DFT results

Formula, Space group, Theory, Remark, Calculated Eg [eV]
Ba2YHfO6, Fm-3m, DFT-HSE06, -, 0.00
Cs2Nd2PaS6, C2/m, r2SCAN+rVV10, 4f levels left out, 0.54